{"compound": "the reaction AlH3(N(CH3)3)* → AlH2(N(CH3)3)* + H* on Al-terminated Al3Ti(110) precovered with 17.9 Ti per nm²", "system": "1.4 nm² cell", "method": "RPBE//rev-vdW-DF2", "remark": "the program warned about an electronic state; an adsorbed state may be short-lived; it may split as it lands; the surface itself rearranges; the top lies below the separated reactants or products", "ETS − EIS, with the adsorbed reactant as initial state [eV]": -0.02}
{"compound": "pristine TiN (100) facet", "system": "C atom (in C9H21O3Ti; bonded to H, O and 2 C; one of 3 alike) of the adsorbed product of the step Ti(OiPr)4 → Ti(OiPr)3* + OiPr*, surface concentration Γ = 0.86 nm⁻²", "method": "PBEsol ΔSCF on r2SCAN+rVV10 geometries", "remark": "not checked against measurements; not fully relaxed in its magnetic state; the product may have lower forms; the hole is probably overscreened in this small cell", "core-level C 1s binding-energy shift (relative to C bonded to H, O and 2 C in gaseous Ti(OiPr)4, after adding the adsorbate-free surface's work function) [eV]": -1.22}